## RuRh2IrGa4 (space group R-3m), 193Ir Mössbauer spectrum
r2SCAN results
QS(Ir): 0.40 mm/s
V_zz(Ir): 2.62 ×10²¹ V/m²
asymmetry parameter η of the Ir EFG tensor: 0.00

## monoclinic SrCa₂IrO₆ (space group P2₁/c), recoil-free γ-ray resonance absorption by iridium-193
r2SCAN results
QS(Ir): -1.11 mm/s
V_zz(Ir): -6.87 ×10²¹ V/m²
asymmetry parameter η of the Ir EFG tensor: 0.56

## orthorhombic Ba₈IrPt₂Au (space group Cmmm), recoil-free γ-ray resonance absorption by iridium-193
r2SCAN results
QS(Ir): 0.25 mm/s
V_zz(Ir): 1.58 ×10²¹ V/m²
asymmetry parameter η of the Ir EFG tensor: 0.53

## rhombohedral Ca₂IrB (space group R3m), recoil-free γ-ray resonance absorption by iridium-193
r2SCAN+rVV10 results
QS(Ir): -0.34 mm/s
V_zz(Ir): -2.23 ×10²¹ V/m²
asymmetry parameter η of the Ir EFG tensor: 0.00

## tetragonal TiTaCuAu (space group P4mm), recoil-free γ-ray resonance absorption by gold-197
r2SCAN results
QS(Au): -1.69 mm/s
V_zz(Au): -15.9 ×10²¹ V/m²
asymmetry parameter η of the Au EFG tensor: 0.00

## Zr3IrAu2Zn3 (space group P-62m), 197Au Mössbauer spectrum
r2SCAN results
QS(Au): 3.35 mm/s
V_zz(Au): 31.6 ×10²¹ V/m²
asymmetry parameter η of the Au EFG tensor: 0.00

## Li2Sc2IrPdSn2 (space group P-4m2), 193Ir Mössbauer spectrum
r2SCAN results
QS(Ir): 0.32 mm/s
V_zz(Ir): 2.06 ×10²¹ V/m²
asymmetry parameter η of the Ir EFG tensor: 0.00

## orthorhombic Ca₂Co₂RhIr₂B₄ (space group Fmmm), recoil-free γ-ray resonance absorption by iridium-193
r2SCAN results
QS(Ir): 3.72 mm/s
V_zz(Ir): 24.0 ×10²¹ V/m²
asymmetry parameter η of the Ir EFG tensor: 0.17

## Sc3Au4Ge2Si2 (space group Immm), 197Au Mössbauer spectrum
r2SCAN results
QS(Au): -0.90 mm/s
V_zz(Au): -8.40 ×10²¹ V/m²
asymmetry parameter η of the Au EFG tensor: 0.29

## hexagonal BaAuIn (space group P6̄m2), recoil-free γ-ray resonance absorption by gold-197
r2SCAN results
QS(Au): 3.86 mm/s
V_zz(Au): 36.4 ×10²¹ V/m²
asymmetry parameter η of the Au EFG tensor: 0.00

## ScZrNiIr (space group F-43m), 193Ir Mössbauer spectrum
r2SCAN results
QS(Ir): 0.02 mm/s

## orthorhombic La₄Au₂O (space group Cmce), recoil-free γ-ray resonance absorption by gold-197
r2SCAN results
QS(Au): 3.54 mm/s
V_zz(Au): 31.4 ×10²¹ V/m²
asymmetry parameter η of the Au EFG tensor: 0.63